DFT results

At the r2SCAN meta-GGA level, AsBaGePd2 (space group I4/mmm) shows a net magnetic moment of 0.00 μB/atom. According to DFT (PBE), KLiSi2O5 (space group P21) has a net magnetic moment of 0.00 μB/atom. At the r2SCAN meta-GGA level, GdRh5In4 (space group P4/m) shows a net magnetic moment of 0.71 μB/atom. At the r2SCAN meta-GGA level, H6Ti2V (space group I4/mmm) shows a net magnetic moment of 0.19 μB/atom. At the r2SCAN meta-GGA level, LiMnPdF6 (space group P42nm) shows a net magnetic moment of 0.00 μB/atom. At the r2SCAN+rVV10 level, In2NaRbTe4 (space group P4/mcc) shows a net magnetic moment of 0.00 μB/atom. At the r2SCAN meta-GGA level, NaSbSr (space group P-62m) shows a net magnetic moment of 0.00 μB/atom. According to r2SCAN+rVV10, ClCuMoTe2 (space group P-3m1) has a net magnetic moment of 0.00 μB/atom. According to r2SCAN meta-GGA, ScCo4Cu (space group F-43m) has a net magnetic moment of 0.99 μB/atom. According to rev-vdW-DF2, AgAuBr2Cl2 (space group P21/c) has a net magnetic moment of 0.00 μB/atom. At the r2SCAN+rVV10 level, I3NbTe (space group P2/c) shows a net magnetic moment of 0.00 μB/atom. At the r2SCAN+U+rVV10 level, Cl4MoNa2 (space group P4/mcc) shows a net magnetic moment of 0.00 μB/atom. At the r2SCAN+U level, FeO6RuSr2 (space group R-3) shows a net magnetic moment of 0.00 μB/atom. At the r2SCAN meta-GGA level, Ca8Ni (space group P-6m2) shows a net magnetic moment of 0.00 μB/atom. According to r2SCAN meta-GGA, Au2Mg (space group I4/mmm) has a net magnetic moment of 0.00 μB/atom. At the r2SCAN meta-GGA level, LaPt3 (space group Pm-3m) shows a net magnetic moment of 0.00 μB/atom.